Task: estimate the rMS-RPBEl result for MnYGe2 in Cmcm (remark: not the ground state).
Answer: density of states within about 0.2 eV of the Fermi level 0.457 states/eV per atom, spin polarisation near the Fermi level -17.02 % and largest spin moment on one atom 2.308 μB

Task: estimate the DFT (PBEsol) result for Al4Co2CuRu in I4/mmm.
Answer: density of states within about 0.2 eV of the Fermi level 0.363 states/eV per atom, shear modulus (Hill average) 103.0 GPa, Young's modulus (Hill average) 260.3 GPa, elastic constant C11 319.8 GPa, elastic constant C12 95.01 GPa and elastic constant C13 147.5 GPa